transition-state theory on optB88-vdW//r2SCAN+rVV10 predicts that the reaction Si2H6 → SiH2(SiH3)* + H* on OH-terminated amorphous Al$_{2}$O$_{3}$ (7.2 OH nm⁻²) (1.11 nm² supercell, gas pressure 10 Pa) (remark: r2SCAN+rVV10 missed its lab check on sticking probabilities; a lower path may exist; a product has no bond to the surface, and might desorb; includes a surface proton's move; one patch of a glass that a learned potential made; the product can fall back, so it assumes a further step that takes 1 s; the saddle may be that of another motion; the slab has a lower form; with estimated vibrations) has a base-10 logarithm of the per-site net rate in s⁻¹ at 150 °C, assuming no competing reactions of -9.6, a base-10 logarithm of the per-site net rate in s⁻¹ at 250 °C, assuming no competing reactions of -9.8, a base-10 logarithm of the per-site net rate in s⁻¹ at 350 °C, assuming no competing reactions of -10.4 and a base-10 logarithm of the per-site net rate in s⁻¹ at 450 °C, assuming no competing reactions of -10.8. r2SCAN-D4//ωB97X-D3(BJ) predicts that WHCl$_{2}$⁻ formation by electron attachment to gas-phase WHCl$_{3}$ with loss of a neutral chlorine atom (remark: not checked against measurements) has a thermodynamic threshold (T = 0 K) of 2.69 eV. GGA-PBEsol predicts that the (465) surface plane of iridium (Ir) (No. 225) (stepped surface with (111) terraces, unreconstructed) (remark: not checked against measurements) has a surface formation energy of 2.98 J/m². LAK on r2SCAN geometries gives silicon-doped R3m InGaZnO$_{4}$ with a dopant concentration of 1.4×10²¹ cm⁻³ (11.1% of the zinc sites) (crystalline, separate Ga and Zn layers, periodic dopants (q = 0), undoped r2SCAN cell, w/o SOC) (remark: not checked against measurements) a valence-band shift ΔE$_{v}$ relative to the undoped crystal, aligned at the host cores of -0.149 eV, a spectral weight P$_{Km}$(k) of the valence band edge state of 64 %, a silicon character of the valence band edge of 0.1 %, a ΔE$_{C}$ on doping (host-core aligned) of -0.107 eV, an unfolded weight at the conduction band edge E$_{c}$ of 98 % and a Si contribution to the conduction band minimum of 0.7 %. transition-state theory on rev-vdW-DF2//r2SCAN+rVV10 gives HfCl4 adsorbed on a full inhibitor layer of iodoethane (bound by EtI → C2H5* + I*; 1.7 per nm²), less one molecule per cell, on amorphous HfO2 with 6.7 OH per nm² (1.19 nm² cell) (remark: not checked against measurements; one patch of a glass that a learned potential made; with estimated vibrations) an Arrhenius activation energy for molecular desorption (250 °C) of 2.06 eV, a log10 of the rate coefficient for molecular desorption in s⁻¹ at 150 °C of -6.4, a log10 of the rate coefficient for molecular desorption in s⁻¹ at 250 °C of -1.7 and a log10 of the rate coefficient for molecular desorption in s⁻¹ at 350 °C of 1.5. harmonic transition-state theory on optB88-vdW//rev-vdW-DF2 predicts that the bond scission of adsorbed MoO$_{2}$Cl$_{2}$ that gives MoOCl$_{2}$* and O* on molybdenum (321) (remark: the same calculation in rev-vdW-DF2 missed its lab check on barriers; it probably has a faster way to split) has a log10(k$_{f}$/s⁻¹) at 200 °C of 10.2, a log10(k$_{f}$/s⁻¹) at 300 °C of 10.7, a log10(k$_{f}$/s⁻¹) at 400 °C of 11.1, a log10 of the backward rate constant in site⁻¹ s⁻¹ at 300 °C and unit coverages of 7.4 and a log10 of the reactive sticking probability at 300 °C of 0.0. PBEsol on HSE06 geometries predicts that F$_{C}$ in 4H-silicon carbide (4H polytype, charge 0, spin 1/2, on the quasi-cubic site of C, about Cs symmetry, nucleus: C with 4 Si at 1.83 to 1.89 Å, 1.83 Å from the atom with the most spin, mean of 2 alike) has an A$_{iso}$(¹³C) of 20.5 MHz, an axial component b of the carbon-13 hyperfine tensor (A∥ = a + 2b) of 2.03 MHz and a N↑ − N↓ in the atom's Voronoi cell of 0.031 electrons. optB88-vdW//rev-vdW-DF2 predicts that surface decomposition of MoO$_{2}$Cl* to MoO$_{2}$* + Cl* on the Si termination of Mo$_{5}$Si$_{3}$(110) (remark: the same calculation in rev-vdW-DF2 missed its lab check; the saddle is mainly another motion than the bond's breaking) has an E$_{a}$ from the adsorbed reactant of 0.68 eV. HSE06-D3(BJ)//r2SCAN+rVV10 predicts that the reaction N-SiH2(NEt2)* + H → N-SiH2* + HNEt2 (ligand's removal by a hydrogen atom; following N-H* + SiH2(NEt2)2 → N-SiH2(NEt2)* + HNEt2; the grafted Si is bonded to one NH of the surface) on β-phase Si$_{3}$N$_{4}$(0001) with surface group densities of 6.0 nm⁻² (NH$_{2}$) and 6.0 nm⁻² (NH) (1.50 nm² supercell) (remark: not checked against measurements; the saddle covers only part of the step) has an energy barrier measured from the adsorbed state of 0.47 eV and a transition-state energy relative to the separated reactants of 0.47 eV. TASK predicts that oxygen vacancy near the a-Al$_{2}$O$_{3}$/a-SiO$_{2}$ interface (1.2 Å from interface 1 in a-Al$_{2}$O$_{3}$, coordinated by 3 Al) (remark: one site in one model; shallow levels aren't counted; a nearby site is lower; a lower state of another sort isn't counted; includes a wider rearrangement of the stack; a lower structure may be missing) has an equilibrium trap charge state with E$_{F}$ at E$_{v}$ of a-Al$_{2}$O$_{3}$ of 2 e and a stable defect charge for the Fermi level at the bottom of the conduction band of amorphous Al$_{2}$O$_{3}$ of 0.00 e. r2SCAN+rVV10//rev-vdW-DF2 gives the reaction SiHCH3* → CH3* + SiH* on Si-terminated tetragonal MoSi2(112) (remark: the same calculation in rev-vdW-DF2 missed its lab check) an E$_{a}$ from the adsorbed reactant of 1.05 eV. RPBE//rev-vdW-DF2 predicts that decomposition of adsorbed CHCCCH$_{2}$CHCO to adsorbed CHCH$_{2}$CCCH and adsorbed CO on the Rh(211) surface (remark: not checked against measurements) has a reaction energy at infinite separation of the adsorbed species of -0.51 eV. PBE0-D3(BJ) on r2SCAN+rVV10 geometries predicts that the reaction Si-H + HF → Si-F + H2 of one molecule with one Si-H bond in hydrogenated amorphous silicon, with 10% H (modelled as H12Si108) (at one 1.49 Å bond picked for a low transition state, with the attacked Si bonded to H at 1.49, H at 1.49, Si at 2.30 and Si at 2.30 Å, and the leaving H to Si at 1.49 Å, the 2nd of 2 such) (remark: a learned potential made the glass; the highest of 2 saddles) has a calculated transition-state band gap at Γ of 2.20 eV. GGA-PBEsol predicts that TlCu2Se2 (I4/mmm) (r2SCAN structure) has a ρλ along the a axis at constant λ of 17.0 ×10⁻¹⁶ Ω m², a resistivity–mean free path product for transport along c, constant-λ approximation of 55.0 ×10⁻¹⁶ Ω m² and a ρ$_{0λ}$ from the directionally averaged conductivity in the constant-mean-free-path approximation of 22.1 ×10⁻¹⁶ Ω m². r2SCAN+rVV10 gives a free-standing (110) film of 4 cation layers cut from tetragonal (P42/nmc) ZrO2 (indexed on a 3.6 × 3.6 × 5.2 Å cell, bare, held to its symmetry) (remark: not checked against measurements; keeps its phase only while its symmetry is held) a surface excess stress parallel to the cell edge of length 5.08 Å (positive values indicate tension) of 3.89 N/m, a surface stress ⊥ 5.08 Å cell edge (+ tensile, − compressive) of 4.14 N/m and a magnitude of the surface shear stress along the 5.08 Å cell edge of 0.02 N/m. optB88-vdW//rev-vdW-DF2 predicts that an adlayer of atomic Al on Al/Ru-terminated RuAl(110) (1.01 nm² cell) (remark: not checked against measurements) has an adlayer formation energy per adsorbate at 11.8/nm², with bulk Al as the reference state of -0.77 eV and an adlayer formation energy per adsorbate at 15.8/nm², with bulk Al as the reference state of -0.59 eV. r2SCAN+rVV10 predicts that polar orthorhombic (Pca21) Hf0.5Zr0.5O2 with N on 1.56% of the anion sites and F on 1.56% of the anion sites (at zero stress, single quasirandom Hf$_{16}$Zr$_{16}$O$_{62}$NF supercell without domain walls, tensor axes: 1 long axis, 3 along P (P = 0 in fluorite)) (remark: not checked against measurements) has a stress-form piezoelectric constant (e33) of -1.38 C/m2, a stress-form piezoelectric constant (e31) of -1.55 C/m2, a stress-form piezoelectric constant (e32) of -1.59 C/m2, a stress-form piezoelectric constant (e15) of -0.24 C/m2 and a stress-form piezoelectric constant (e24) of 0.65 C/m2. rev-vdW-DF2//r2SCAN+rVV10 predicts that the reaction Ni* + Cl* + CF3COOH(g) → Ni(CF3COO)* + HCl(g) at a top Ni atom (originally bonded to 5 Cl) on NiCl2(10-14) (1.44 nm² cell) (remark: not checked against measurements) has a reaction energy for uptake of the ligand of 0.45 eV. CCSD(T)//ωB97X-D3(BJ) gives the gas-phase ion-pair formation e⁻ + 1-C6H12 → CH2CHCH2CH2⁺ (rearranged) + C2H5⁻ + e⁻ (parent molecule: 1-hexene) (remark: not checked against measurements) a thermodynamic threshold (T = 0 K) of 10.70 eV. r²SCAN predicts that an O atom (bonded to 3 In and 1 Zn; 2.82 Å from the defect) at an O vacancy holding two H (charge 0; as two H on metals; the missing O was bonded to 2 In, 1 Ga and 1 Zn; nearest metals Ga at 2.0 Å, In at 2.4 Å, Zn at 2.4 Å, In at 2.5 Å and In at 3.2 Å) in amorphous In-Ga-Zn-O (In:Ga:Zn = 4:1:1) (remark: such values missed their lab check; a learned potential made the glass) has a ¹⁷O quadrupolar coupling constant C_Q of 2.22 MHz and a η$_{Q}$ of 0.67. HSE06-D3(BJ)//r2SCAN+rVV10 predicts that the reaction O-Zr(C5H5)(NMe2)2* → O-Zr(C5H5)(NMeCH2)* + HNMe2 (hydrogen transfer between ligands; following O-H* + ZrCp(NMe2)3 → O-Zr(C5H5)(NMe2)2* + HNMe2; the grafted Zr is bonded to one O of the surface) on α-cristobalite SiO2(101) with 4.9 single silanols per nm² (1.63 nm² cell) (remark: not checked against measurements) has a reaction energy to the adsorbed products, before desorption of 0.59 eV. HSE gives H$_{i}$ in gallium arsenide (GaAs) (charge-state-specific ground-state geometry) an Ω$_{rel}$ for q = -1 with E$_{F}$ at the valence-band maximum of 3.1 Å3, a relaxation volume at charge -1, Fermi level at the bottom of the conduction band of -15.8 Å3, a biaxial strain coefficient of the formation energy ((001) plane, tensile strain positive) in charge state -1, Fermi energy at the valence-band maximum of -16 meV/%, a strain derivative of the defect formation energy for uniaxial stress along [110] (tensile strain positive), charge state -1, E$_{F}$ at the VBM, minimum over defect orientations of -11 meV/% and a maximum strain derivative of the defect formation energy over orientations, uniaxial tension along [110], charge state -1, Fermi level at the VBM of -4 meV/%. B2GP-PLYP-D3(BJ)//ωB97X-D3(BJ) predicts that gaseous Hf(MeCp)Me (name: methyl(methylcyclopentadienyl)hafnium) (remark: not checked against measurements) has a vertical IE of 6.19 eV and a first adiabatic ionization energy of 5.84 eV. transition-state theory on r2SCAN+rVV10 predicts that tetrakis(dimethylamido)titanium adsorbed on a full inhibitor layer of acetylacetone (enol) (bound by Hacac → C5H7O2* + ½ H2; 2.5 per nm²) on bare Ru(0001) (1.57 nm² cell) (remark: not checked against measurements; with estimated vibrations) has an Arrhenius activation energy for molecular desorption (250 °C) of 0.81 eV, a log10 of the prefactor of molecular desorption in s⁻¹ at 250 °C of 18.8, a log10 of the rate coefficient for molecular desorption in s⁻¹ at 150 °C of 9.2, a log10 of the rate coefficient for molecular desorption in s⁻¹ at 250 °C of 11.1 and a log10 of the rate coefficient for molecular desorption in s⁻¹ at 350 °C of 12.3.